Task: estimate the r2SCAN with a full core hole result for an O atom (neighbours Ga at 1.91 Å (which has 4 O), Zn at 2.00 Å (4 O), Zn at 2.00 Å (4 O), Zn at 2.04 Å (4 O)) in amorphous Ga-Zn oxide (Ga:Zn = 1:2) (defect-free, quenched sample 5, 1 eV broadening, energy scale calibrated to ZnO's measured peak) (remark: such values missed their lab check; a learned potential made the glass).
Answer: oxygen K-edge XAS onset (0.25 Mb cross-section threshold) 532.62 eV, centroid energy of the O K-edge absorption spectrum between 528 and 548 eV 538.73 eV, O K-edge XANES peak energy (peak 1 of 2) 534.5 eV and O K-edge absorption peak energy (2nd of 2 peaks) 537.1 eV

Task: estimate the HSE06-D3(BJ)//r2SCAN+rVV10 result for the ligand transfer Cl* + SiI(CH3)3 → I* + SiCl(CH3)3, which hands I to a top Hf atom (originally bonded to 4 O and 3 Cl) on Cl-covered monoclinic HfO2(-111), 9.2 Cl atoms/nm² (surface unit cell of 1.31 nm²) (remark: r2SCAN+rVV10 missed its lab check on barriers; a lower path may exist; includes the strain of a crowded layer).
Answer: E_a from the adsorbed state 2.10 eV and ΔE_TS (relative to the separated reactants) 1.50 eV

Q: What does HSE06 hybrid DFT give for a vanadium atom occupying an Al lattice site in w-aluminum nitride (lowest-energy configuration for each charge state) (remark: not checked against measurements)?
A: The E(0/1+) - E_VBM is 2.30 eV, the rate of change with pressure of E_T − E_V for the (+1/0) level is 13 meV/GPa and the d[E_C − ε(+1/0)]/dP is 30 meV/GPa.

Task: estimate the HSE06 on r2SCAN geometries result for the recoil ejection of O from the surface of fluorinated anatase TiO2(001), with 4.7 terminal F per nm² (T = 0 K, cell area A = 1.28 nm², outward recoil ⊥ surface, O bound to 3 substrate Ti atoms, height −1.90 Å relative to the topmost atom) (remark: not checked against measurements).
Answer: energy required to fully detach neutral O without re-optimisation of any atomic positions 8.31 eV

Task: estimate the PBEsol on HSE06 geometries result for Hf on Al's site next to interstitial H in α-Al2O3 (R-3c) (charge +1, spin 1/2, about C1 symmetry, nucleus: O with 4 Al at 1.88 to 2.00 Å and 1 H at 2.03 Å, 2.03 Å from the atom with the most spin, mean of 2 alike) (remark: this charge is never the stable one).
Answer: ¹⁷O Fermi contact term -19.8 MHz, uniaxial hyperfine constant b of the oxygen-17 nucleus (A∥ = a + 2b) -8.95 MHz, e²qQ/h for ¹⁷O 1.86 MHz and net unpaired spin inside the atomic Voronoi polyhedron 0.051 electrons

Task: estimate the harmonic transition-state theory on r2SCAN+rVV10//rev-vdW-DF2 result for the reaction (CH3)2NNH2* → CH3N(CH2)NH2* + H* on Ru(0001) precovered with 9.8 O per nm² (1.02 nm² cell) (remark: the same calculation in rev-vdW-DF2 missed its lab check on clean surfaces' barriers; any barrier to entering the layer is left out; may be too fast, as any rise to the separated fragments isn't counted).
Answer: log₁₀ of the reaction probability per gas-surface collision at 300 °C, without blocking by the layer 0.0

Task: estimate the CCSD(T)//ωB97X-D3(BJ) result for the gas-phase dissociative ionization e⁻ + GaMe2(SMe) → GaMe2 + SMe⁺ (rearranged) + 2 e⁻ (remark: not checked against measurements).
Answer: 0 K thermochemical threshold energy 11.53 eV

Task: estimate the HSE06 + transition-state theory with r2SCAN prefactors result for the V_O-2H complex in a-InGaZnO with In:Ga:Zn = 4:2:3 (averaged over sites) (remark: a learned potential made the glass; not checked against measurements; in r2SCAN it would probably ionise first at some sites; leaves out hops that are too fast for the theory, which lowers the mean).
Answer: log10 of the hop rate (s⁻¹) for the lowest-barrier H jump between metal atoms, charge state 0, 400 °C 7.8

Q: What does r2SCAN + Kubo-Greenwood on PBEsol geometries give for Rh randomly substituted for Ir in Ir (iridium) (Fm-3m, No. 225) (N_defects/N_sites = 5.8/100, static ions, directional average) (remark: the extrapolation to zero broadening is over 20% unsure; spin-orbit coupling, which is left out, would probably raise it)?
A: The residual electrical resistivity is 0.98 micro-ohm cm and the ratio of residual resistivity ρ_0 to defect content is 0.17 μΩ cm per % of sites.

Q: What does HSE06-D3(BJ)//r2SCAN+rVV10 with a CCSD(T) cluster correction give for the etch step (*C)3CH + NF2(g) → (*C)3C• + NHF2(g) (NF2• taking H) on diamond(111), with one H on each top C atom (0.88 nm² cell) (remark: not checked against measurements; a state is metallic, and so sensitive to the k-mesh; its electronic state is in doubt)?
A: The reactant adsorption energy (negative if bound) is -0.10 eV.

Q: What does RPBE//r2SCAN+rVV10 give for the etch step (*Si)2(*SiCl)SiCl + F(g) → (*Si)2SiClF + *SiCl• (F• breaking the Si-Si dimer bond) on Si(100)(2×1)-Cl, one Cl atop each dimer atom (surface unit cell of 1.18 nm²) (remark: not checked against measurements)?
A: The ΔE from the separated reactants to the product is -3.21 eV.

Q: What does rev-vdW-DF2 give for NH2NH adsorbed on Rh(111) precovered with 2.5 Me-amd per nm² (1.57 nm² cell, Me-amd: N,N'-dimethylacetamidinate)?
A: The Bader charge on the adsorbate (net) is -0.17 e, the adsorbate-induced work function change is -0.22 eV and the highest harmonic wavenumber of the adsorbate is 3318 1/cm.

Task: estimate the r2SCAN+rVV10 result for the band of the bend of OH bonded to Si (mixed with the Si-O stretch of OH bonded to Si; motion of the slab's own bonds; the 3rd highest in wavenumber of 3 such; 2 modes per cell) at the reacting site before the step Hf-O-H* + ZrCl4 → Hf-O-ZrCl3* + HCl (earlier: HfCl4 binds at O-H and loses Cl as HCl, then H2O replaces the grafted group's Cl with OH, releasing HCl (three times)) on α-cristobalite SiO2(101) with a single-silanol density of 4.9 nm⁻² (1.6 nm² supercell) (remark: such values missed their lab check in r2SCAN+rVV10).
Answer: min. harmonic freq. in the band 876 1/cm, highest harmonic normal-mode frequency within the band 903 1/cm, harmonic vibrational frequency for an electric field normal to the surface 903 1/cm and harmonic IR band position for light polarized parallel to the surface 879 1/cm

Task: estimate the r2SCAN meta-GGA result for an In atom (with a share of the trapped electrons; neighbours O at 2.07, 2.12 and 2.35 Å; nearest metal Zn at 2.63 Å; 3.38 Å from the defect) at interstitial H (charge -1; as a hydroxyl; nearest metals Zn at 2.4 Å, Zn at 2.5 Å, Zn at 2.6 Å, Zn at 2.8 Å and In at 3.3 Å) in amorphous In-Zn oxide (In:Zn = 1:1) (remark: a learned potential made the glass; it may ionize in a larger cell; metals trap two of the electrons, and in HSE06 such forms are almost never as stable as charge +1).
Answer: Δn_s in the atomic sphere relative to the same atom without the defect 0.18

Task: estimate the PBEsol on r2SCAN geometries result for Sb_C in HfC (hafnium carbide) (Fm-3m, No. 225) (chemical potentials bounded by the elemental phases or spontaneous vacancy formation, competing compounds not considered) (remark: not checked against measurements).
Answer: solution energy of Sb under Hf-rich conditions, relative to bulk Sb 4.74 eV and solution energy of Sb under C-rich conditions, relative to bulk Sb 5.96 eV

Task: estimate the HSE06 ΔSCF result for an O atom (bonded to 1 Al at 1.74 Å and 2 Hf at 2.09 to 2.35 Å; 3.0 Å from the defect's centre; 0.2 Å into the amorphous HfO2 from the interface) at an O vacancy with added H (charge +1; 0.5 Å into the amorphous HfO2 from the interface) in a stack of a-HfO2 on a-Al2O3 (remark: atoms' shifts narrowly missed their lab check; one small model of the interface; includes a wider rearrangement of the stack; atoms move off their sites).
Answer: change in the same atom's O 1s binding energy on introducing the defect -0.44 eV

Task: estimate the DFT-LDA result for rutile-phase TiO2 with 1 substitutional S on the O sublattice per 16-formula-unit supercell (stress-free, space group Fmm2, the ideal rutile cell's axes a ≤ b) (remark: not checked against measurements; the rutile cell can't hold a distortion that may lower it; undoped rutile TiO2 comes out much too soft; includes local shifts around the defects).
Answer: average polar displacement of Ti along a 0.009 Å, average Ti polar off-centering along b 0.009 Å and mean Ti polar displacement along the c axis 0.000 Å

Task: estimate the HSE06+D3(BJ) result for a V_S carrying 2 extra H atoms near the amorphous SiO2/single-layer MoS2 interface (at a depth of 1.5 Å in single-layer MoS2 from interface 1) (remark: one site in one model; this method missed its lab check).
Answer: (+2/+1) charge transition level above the VBM of monolayer MoS2 0.38 eV, (+1/0) charge transition level above the VBM of monolayer MoS2 0.74 eV and (0/-1) charge transition level above the VBM of monolayer MoS2 1.43 eV

Q: What does r2SCAN meta-GGA give for Fe_Ti in Ti3SiC2 (titanium silicon carbide) (P63/mmc, No. 194) (most favorable crystallographically distinct site) (remark: not checked against measurements)?
A: The Fe impurity formation energy, referenced to bulk Fe and bulk Ti is 2.67 eV.

Task: estimate the r2SCAN meta-GGA result for an O atom (bonded to 2 In and 1 Zn at 1.91 to 2.10 Å) in a-InZnO (In:Zn = 1:2) (sample 5, generated by quenching, no defect introduced) (remark: such values missed their lab check; a learned potential made the glass).
Answer: C_Q (e²qQ/h) of ¹⁷O 4.84 MHz and η_Q 0.25

Q: What does LAK ΔSCF on r2SCAN geometries give for an O atom (of a hydroxyl; neighbours Ga at 1.90 Å (which has 4 O), In at 2.25 Å (6 O); H at 0.979 Å; 0.98 Å from the defect) at interstitial H (charge -1; as a hydroxyl; nearest metals Ga at 2.5 Å, In at 2.6 Å, In at 2.6 Å, Ga at 2.6 Å and In at 3.1 Å) in non-crystalline In–Ga–Zn oxide with [In]:[Ga]:[Zn] = 3:1:1 (remark: a learned potential made the glass; metals trap two of the electrons, and in HSE06 such forms are almost never as stable as charge +1; without the cell's charged background, about 0.2 eV higher per unit of positive charge)?
A: The O 1s binding energy relative to the average for oxygen in the defect-free film is 2.41 eV.

Task: estimate the DD-r2SCAN result for Cd_Ti in tetragonal STO (I4/mcm, No. 140) (net magnetization 0 μB (q = 0), 1 μB (q = -1)) (remark: one charge is never the lowest (negative U); depends on the cell's size; may include a distortion of the host itself; such values missed their lab check).
Answer: ħω_eff, charge state q = 0, along the 0/-1 configuration coordinate 40 meV and ħω_eff, charge state q = -1, along the 0/-1 configuration coordinate 22 meV

Q: What does r2SCAN meta-GGA give for an O atom (neighbours Ga at 1.81 Å (which has 4 O), Zn at 2.06 Å (5 O), In at 2.23 Å (6 O), In at 2.31 Å (6 O); 2.72 Å from the defect) at an O vacancy (charge +2; the missing O was bonded to 1 In, 2 Ga and 1 Zn; nearest metals Zn at 2.4 Å, Ga at 2.5 Å, In at 2.8 Å, Ga at 2.9 Å and Ga at 3.5 Å) in amorphous In-Ga-Zn oxide (In:Ga:Zn = 3:2:1) (remark: not checked against measurements; a learned potential made the glass; without the cell's charged background, about 0.2 eV higher per unit of positive charge; with the core hole its sign may differ)?
A: The ΔE_B(O 1s, initial state) with respect to the pristine-film O average is 0.67 eV and the change in the atom's initial-state O 1s binding energy on introducing the defect is 0.52 eV.

Task: estimate the RPBE//r2SCAN+rVV10 result for the reaction Al(NMe2)2* + F* → Al vacancy + AlF(NMe2)2(g) at a top Al atom (originally bonded to 5 F) on α-AlF3(11-20) (1.39 nm² cell) (remark: not checked against measurements; a state may be metastable).
Answer: energy cost of releasing the etch product from the surface into the gas phase 1.47 eV

Task: estimate the harmonic transition-state theory on RPBE//rev-vdW-DF2 result for the reaction Hf(N(CH3)2)3(NH3)* → Hf(HN(CH3)2)(N(CH3)2)2(NH2)* on Hf/N-terminated HfN(100).
Answer: log10 of the forward rate constant in s⁻¹ at 200 °C 9.0, log10 of the forward rate constant in s⁻¹ at 300 °C 9.8, log10 of the forward rate constant in s⁻¹ at 400 °C 10.4 and log10(k_−1/s⁻¹), reverse step, T = 300 °C 2.4

Q: What does r2SCAN+rVV10 give for initially clean RuAl(110) after adsorption of 16.0 Cl atoms per nm² (surface unit cell of 1.00 nm²) (remark: a rebuilt layer, which a real surface needn't reach; r2SCAN+rVV10's magnetism here may be an artefact; this method missed its lab check on level shifts)?
A: The surface work function is 6.02 eV and the modification-induced work function change, ΔΦ is 1.19 eV.

Task: estimate the harmonic transition-state theory on r2SCAN+rVV10//rev-vdW-DF2 result for SiHCl3(a) → SiCl3(a) + H(a) on Si-terminated t-WSi2(112) predosed to a coverage of 6.4 Br atoms/nm² (1.24 nm² surface supercell) (remark: the same calculation in rev-vdW-DF2 missed its lab check on clean surfaces' barriers; the surface itself rearranges; the layer has a lower arrangement that the search missed; the barrier may be too high, as the path starts above the reactants' lowest state; the layer rearranges into a higher form than its reference, and a lower one may exist; may be too fast, as any rise to the separated fragments isn't counted).
Answer: log10 of the forward rate constant in s⁻¹ at 200 °C -5.2, log10 of the forward rate constant in s⁻¹ at 300 °C -2.2 and log10 of the forward rate constant in s⁻¹ at 400 °C -0.1

Task: estimate the PBEsol on r2SCAN+rVV10 geometries result for anatase TiO2:In,W (2 In and 1 W at Ti sites, 16-formula-unit cell) (lowest-energy configuration found, zero stress, space group C2, axes of the ideal anatase cell with a ≤ b) (remark: this method missed its lab check).
Answer: aa component of the electronic dielectric tensor 6.33, b-axis optical permittivity 6.33 and clamped-ion dielectric constant in the c direction 5.81

Q: What does r2SCAN+rVV10 on rev-vdW-DF2 geometries give for an ordered monolayer of the amine C12H27N (R-NH2 → RNH2*, R = dodecyl) on clean Pt(111) (5 molecules/nm², 1 per cell) (remark: this kind of calculation missed its lab check; such changes were mostly too negative)?
A: The coating-induced work function change is -3.74 eV.

Task: estimate the DD-r2SCAN result for Re_W in 2H-tungsten diselenide (net magnetization 1 μB (q = 0), 0 μB (q = -1)) (remark: probably too deep).
Answer: E(1-/0) - E_VBM 1.40 eV and E_CBM - E(1-/0) 0.04 eV

Q: What does HSE06 hybrid DFT give for K_Ga in wurtzite gallium nitride (P63mc, No. 186) (charge +1, spin 3/2, about Cs symmetry, nucleus: Ga with 4 N at 1.92 to 1.96 Å, 1.96 Å from the atom with the most spin, mean of 2 alike) (remark: a state with opposed spins is lower; the ground state is unsure)?
A: The nuclear quadrupole coupling constant (NQCC) of gallium-69 is 20.0 MHz, the quadrupolar asymmetry parameter η_Q is 0.37, the net unpaired spin inside the atomic Voronoi polyhedron is -0.004 electrons, the l = 0 projected spin population in the atom's PAW sphere is -0.005 electrons, the PAW-sphere p spin population of the atom is -0.012 electrons and the atomic d spin population ρ_d (PAW sphere) is 0.009 electrons.

Q: What does DFT (PBEsol) give for TiO2 in the rutile structure with Sb on 1 of the Ti sites and N on 1 of the O sites in 16 formula units (stress-free Cm structure, most stable atomic arrangement found, ideal rutile cell setting (a ≤ b)) (remark: the same calculation in PBEsol on the r2SCAN+rVV10 structure missed its lab check)?
A: The aa component of the electronic dielectric tensor is 7.09, the b-axis optical permittivity is 7.09 and the clamped-ion dielectric constant in the c direction is 8.53.